Computed values

HSE06 gives NiCo2Ir (P-6m2) a magnetic moment per atom of 1.43 μB per atom. r2SCAN+D3(BJ) gives a 2D slab of V3WSe8 (Cm) (1-layer) a magnetic moment per atom of 0.24 μB per atom. r²SCAN predicts that the (100) surface of FeRhCu2 (I-4m2) (3.7 Å film) has a magnetic moment per atom of 1.02 μB per atom. optPBE-vdW predicts that TiTaCo6 (Pmm2) has a magnetic moment per atom of 0.66 μB per atom. r²SCAN predicts that the (010) facet of Al2FeLiO6 (C2/m) (4.2 Å thick layer) (remark: not the ground state) has a magnetic moment per atom of 0.30 μB per atom. r²SCAN predicts that elpasolite CuNaRb2F6 has a magnetic moment per atom of 0.20 μB per atom. PBEsol predicts that a (110)-oriented film of CrMo (t ≈ 10 Å, outermost Cr atoms replaced with Fe) (remark: doubtful) has a magnetic moment per atom of 0.11 μB per atom. HSE06 predicts that NiPd2F8 (C2/m) (remark: not the ground state; doubtful) has a magnetic moment per atom of 0.21 μB per atom. r²SCAN predicts that the (001) facet of CuBa2P2O8 (C2/m) (6.6 Å thick layer) (remark: not the ground state) has a magnetic moment per atom of 0.08 μB per atom. LDA predicts that the (111) facet of Fe (iron) (Fm-3m) (9.8 Å thick layer) (remark: doubtful) has a magnetic moment per atom of 0.00 μB per atom. PBEsol gives the (001) surface of CsVSe2 (C2/c) (5.3 Å film) a magnetic moment per atom of 0.50 μB per atom. rVV10 predicts that a 2D slab of CrLiBr4 (P2/m) (1-layer) has a magnetic moment per atom of 0.50 μB per atom. r²SCAN predicts that a (001)-oriented film of CaRuO3 (calcium ruthenium trioxide) (t ≈ 8 Å, outermost O atoms replaced with S) has a magnetic moment per atom of 0.27 μB per atom. optPBE-vdW predicts that CoPd2Ni4 (R3m) has a magnetic moment per atom of 0.68 μB per atom. r²SCAN gives Mn2NbHf (P4/mmm) a magnetic moment per atom of 0.13 μB per atom. HSE06 predicts that a (110) film of MnRhTe (about 11 Å thick (on the ordered crystal's own axes), with Cd for the outermost Mn) has a magnetic moment per atom of 0.80 μB per atom.